DFT results

Calculations on rhombohedral ordered CdSn0.5Ge0.5O3 in R3, no. 146 (temperature: 300, bands: hse06, carriers: electrons, doping: 19) with r2SCAN's bands fitted to HSE06's (with spin-orbit coupling) yield an electronic band gap used (HSE06 hybrid functional, spin-orbit effects included) of 3.02 eV.
With perturbation theory (r2SCAN), we obtain for InGa12AlN14 in Pmc21 an electronic dielectric constant supplied to AMSET of 5.5.
With r2SCAN+U, we obtain for orthorhombic CuNi4O5 in Cmcm, no. 63 a net magnetic moment μ of 0.00 Bohr magnetons per atom.
Calculations on orthorhombic Ni3V2O8 (nickel orthovanadate) in Cmce, no. 64 with r2SCAN+U (remark: the magnetic order is undecided) yield a net magnetic moment μ of 0.15 Bohr magnetons per atom.